PBE+D3 gives anatase-type SnO2 (I41/amd) (+2.4% biaxial strain in the (001) plane) a reciprocal of the direction-averaged inverse hole effective mass of 2.635 m0.
DFT-PBEsol predicts that ordered SnS1.75Se0.25 (P3m1, No. 156) has a reciprocal of the direction-averaged inverse hole effective mass of 0.559 m0.
r2SCAN+rVV10 predicts that wurtzite CdTe (P63mc) (+2% biaxial strain in the (0001) plane) has a reciprocal of the direction-averaged inverse hole effective mass of 0.191 m0. When unstrained CdTe (zincblende, F-43m) is measured, the hole mass is 0.66 m_e (77 K).
BLYP+D3 predicts that Cd2ZnTe3 (Cm, No. 8) (+1% uniaxial strain along [001]) has a reciprocal of the direction-averaged inverse hole effective mass of 0.138 m0, a strain energy of 0.309 meV per atom and a longitudinal stress in uniaxial tension (+) or compression (−) of 0.369 GPa.
rev-vdW-DF2 predicts that SnZnS2 (P-6m2) (remark: doubtful) has a reciprocal of the direction-averaged inverse hole effective mass of 1.298 m0.
DFT-PBE predicts that ordered In0.25Al0.75N (P3m1, No. 156) (at 2 GPa) has a reciprocal of the direction-averaged inverse hole effective mass of 0.733 m0.
DFT-r2SCAN gives YScSi2O7 (C2, No. 5) (+3.6% biaxial strain in the (001) plane, other dimensions held) a reciprocal of the direction-averaged inverse hole effective mass of 2.212 m0, a strain energy of 33.21 meV per atom and a mean biaxial stress (tension positive) of 11.33 GPa.
optB88-vdW predicts that ordered PbZr0.5Hf0.5O3 (Pmm2, No. 25) (remark: doubtful) has a reciprocal of the direction-averaged inverse hole effective mass of 0.596 m0.
DFT-PBEsol gives NaCsGeH6 (F-43m) a reciprocal of the direction-averaged inverse hole effective mass of 1.145 m0, a Hill shear modulus of 11.26 GPa, a Hill Young's modulus EH of 28.67 GPa, an elastic stiffness coefficient c11 of 31.75 GPa and an elastic stiffness coefficient c12 of 15.67 GPa.
DFT-PBEsol predicts that Sr2AlNbO6 (P4/mmm) (remark: doubtful) has a reciprocal of the direction-averaged inverse hole effective mass of 1.216 m0.
DFT-PBE predicts that Au2HfS3 (Cc, No. 9) has a reciprocal of the direction-averaged inverse hole effective mass of 1.102 m0.
PBE+D3(BJ) gives Ge3Si3N8 (R-3m) a reciprocal of the direction-averaged inverse hole effective mass of 0.797 m0.
DFT-PBE predicts that TiSiO4 (Cmmm, No. 65) (+1% biaxial strain in the (001) plane, other dimensions held) has a reciprocal of the direction-averaged inverse hole effective mass of 2.054 m0, a strain energy of 2.756 meV per atom and a mean biaxial stress (tension positive) of 4.576 GPa.
WC predicts that YScO3 (R-3c, No. 167) has a reciprocal of the direction-averaged inverse hole effective mass of 0.761 m0.
PBE+D3(BJ) gives ordered Hf0.5Zr0.5Se2 (P-3m1, No. 164) (+2.25% biaxial strain in the (0001) plane, other dimensions held) (remark: doubtful: the gap is so narrow that the bands may be inverted) a reciprocal of the direction-averaged inverse hole effective mass of 0.424 m0.
PBE+D3(BJ) gives MgZn2O3 (Cmc2_1, No. 36) (+3% biaxial strain in the (001) plane) a reciprocal of the direction-averaged inverse hole effective mass of 0.798 m0.
DFT (LDA) gives SiZrO4 (Pmmn, No. 59) a reciprocal of the direction-averaged inverse hole effective mass of 1.142 m0.
DFT-PBEsol predicts that Ba2TiSnO6 (P4/mmm) (+1.5% uniaxial strain along [110]) (remark: doubtful) has a reciprocal of the direction-averaged inverse hole effective mass of 1.144 m0.
DFT-r2SCAN predicts that Cs2AuCuO2 (C2/m) has a reciprocal of the direction-averaged inverse hole effective mass of 0.582 m0.
DFT-PBE predicts that HfZr3O8 (Amm2) (remark: doubtful) has a reciprocal of the direction-averaged inverse hole effective mass of 1.579 m0.
DFT-r2SCAN gives rock-salt TlBr (Fm-3m) (on the lattice of TlI) a reciprocal of the direction-averaged inverse hole effective mass of 0.629 m0. As measured, unstrained TlBr (cubic, Pm-3m) has a hole mass of 0.7 m_e (polaron).
DFT-PBEsol gives ordered Li3OCl0.5Br0.5 (P4/mmm, No. 123) (remark: doubtful) a reciprocal of the direction-averaged inverse hole effective mass of 1.103 m0.
DFT-PBE gives BaTi2O5 (C2/m, No. 12) (+3% biaxial strain in the (001) plane) a reciprocal of the direction-averaged inverse hole effective mass of 2.727 m0, a strain energy of 15.01 meV per atom and a mean biaxial stress (tension positive) of 6.143 GPa.
GFN1-xTB (tight binding) gives 21R-SiC (R3m) (+1.6% biaxial strain in the (10-10) plane) a reciprocal of the direction-averaged inverse hole effective mass of 0.987 m0. As measured, unstrained SiC (phase not stated) has a hole mass of 1 m_e (mean value).
DFT-PBE gives SrZnOTe (Cmcm, No. 63) a reciprocal of the direction-averaged inverse hole effective mass of 0.347 m0.
DFT-PBE gives LaAl2ScO6 (P3m1, No. 156) a reciprocal of the direction-averaged inverse hole effective mass of 1.348 m0.
DFT (LDA) predicts that ordered Ba0.5Sr0.5TiO3 (P4/mmm, No. 123) (remark: doubtful) has a reciprocal of the direction-averaged inverse hole effective mass of 1.106 m0.
LDA+U gives Pb3HfTi2O9 (Pmm2, No. 25) (remark: doubtful) a reciprocal of the direction-averaged inverse hole effective mass of 0.506 m0.
DFT-PBE predicts that orthorhombic ZnGeN2 (Pna2_1, No. 33) (+3% uniaxial strain along [010]) has a reciprocal of the direction-averaged inverse hole effective mass of 0.432 m0, a strain energy of 7.368 meV per atom and a longitudinal stress in uniaxial tension (+) or compression (−) of 6.787 GPa.
mBJ predicts that ordered TlMg0.5Zn0.5H3 (Fm-3m, No. 225) (+2.4% biaxial strain in the (110) plane) has a reciprocal of the direction-averaged inverse hole effective mass of 0.520 m0.
DFT-PBEsol gives Y2MgZrO6 (P2_1/c, No. 14) (remark: doubtful) a reciprocal of the direction-averaged inverse hole effective mass of 1.248 m0.
DFT (LDA) gives Ag3Cu2Cl5 (C2/m) (remark: doubtful) a reciprocal of the direction-averaged inverse hole effective mass of 1.822 m0.